First-principles data

formula; space group; system; functional; remark; result
gaseous SnH3(OMe); -; name: trihydrido(methoxo)tin; ωB97M-V//ωB97X-D3(BJ); the ion is at best metastable; "Sn 5p character of the excess-electron orbital in the relaxed anion 47 %; Sn 5s character of the excess-electron orbital in the relaxed anion 16 %; H 1s character of the excess-electron orbital in the relaxed anion 16 %; O 2p character of the excess-electron orbital in the relaxed anion 14 %; r_rms (added-electron orbital, anion at its optimized geometry) 2.1 angstrom"
amorphous InGaZnO4; -; "In atom (neighbours O at 2.06, 2.10, 2.13, 2.18 and 2.21 Å; nearest metal Zn at 3.09 Å; 2.35 Å from the defect) at an O vacancy (charge +1; the missing O was bonded to 2 In, 1 Ga and 1 Zn; nearest metals Zn at 2.2 Å, In at 2.3 Å, In at 2.3 Å, Ga at 2.5 Å and Zn at 3.3 Å)"; HSE06 on r2SCAN geometries; "not checked against measurements; a learned potential made the glass; the structure isn't a minimum in HSE06; it may ionize in a larger cell; this method's Ga and In couplings were 30 to 70% too small in two measured radicals; the isotropic part lacks core polarization; this form is never the stable one in HSE06"; "isotropic hyperfine constant A_iso of ¹¹⁵In 117 MHz; smallest-magnitude principal value of the ¹¹⁵In hyperfine tensor 115 MHz; principal hyperfine parameter A_ii of ¹¹⁵In (second largest in magnitude) 116 MHz; principal value of A(¹¹⁵In) with the largest magnitude 119 MHz"
β-silicon nitride; P63/m; Sb dopant on a N site (Sb_N), nitrogen site having 3 silicon neighbours, mean distance 1.74 Å, excess of spin-up over spin-down worth 0 μB at charge +4 and 1 μB at charge +3; DD-r2SCAN; "it has rearranged away from the named sites; an unsure charge correction; such values missed their lab check"; "classical (Franck-Condon) emission energy for radiative electron capture at charge +4 5.57 eV; E_abs for hole photoemission to the valence band from q = +4 (vertical) 1.38 eV"
pristine Mo(110); -; tetrakis(dimethylamido)titanium adsorbed, 1.12 nm² supercell; transition-state theory on optB88-vdW//r2SCAN+rVV10; not checked against measurements; "Arrhenius activation energy of molecular desorption at 250 °C 3.10 eV; log10 of the rate coefficient for molecular desorption in s⁻¹ at 150 °C -13.6; log10 of the rate coefficient for molecular desorption in s⁻¹ at 250 °C -6.5; log10 of the rate coefficient for molecular desorption in s⁻¹ at 350 °C -1.7; log10 of the rate coefficient for molecular desorption in s⁻¹ at 450 °C 1.7"
Ta3N5; Cmcm; interstitial F; DD-RSH-CAM; -; nearest-neighbor F-Ta distance (charge state -1) 2.14 angstrom
pristine Ru(0001); -; "reaction TiCl4 → TiCl4* (between the inhibitors) at a full inhibitor layer of bis(dimethylamino)dimethylsilane (bound by SiMe2(NMe2)2 → SiC6H17N2* + ½ H2; 1.9 per nm²), supercell area 1.57 nm², p_gas = 10 Pa"; transition-state theory on r2SCAN+rVV10; "not checked against measurements; from a constrained structure, not a true saddle; other bonds change too; the inhibitors move aside, over an unknown barrier; the top may be a constrained point on the way into the layer; with estimated vibrations"; lg(k_rev/s⁻¹), T = 250 °C 0.2
pristine W(110); -; "bis(diethylamino)silane adsorbed on a full inhibitor layer of butanethiol (bound by BuSH → C4H9* + S* + ½ H2; 2.7 per nm²), less one molecule per cell,, 1.48 nm² supercell"; transition-state theory on rev-vdW-DF2//r2SCAN+rVV10; "not checked against measurements; with estimated vibrations"; "Arrhenius activation energy of molecular desorption at 250 °C 2.72 eV; log10 of the rate coefficient for molecular desorption in s⁻¹ at 150 °C -11.9; log10 of the rate coefficient for molecular desorption in s⁻¹ at 250 °C -5.7; log10 of the rate coefficient for molecular desorption in s⁻¹ at 350 °C -1.5"
thermal ALD of IrSi on Si-terminated IrSi(011) (b < a < c setting) using CpIr(CO)2 followed by SiH3Cl; -; doses: 10 Pa for 2 s then 100 Pa for 10 s, with 5 s purges; a mean-field microkinetic model on optB88-vdW//rev-vdW-DF2 (worse than guessing on published processes); "this model missed its lab check; growth from the precursor alone may be false; the precursor already loosens a ligand as it lands; the model has no sink for the precursor's carbon, so any that stays limits growth; some by-products' volatility is assumed; self-limited growth, off the film's composition, with solid SiC favoured"; "net growth per cycle (GPC) of Ir at 300 °C 3.4 atoms/nm²; net growth per cycle (GPC) of Si at 300 °C 5.6 atoms/nm²"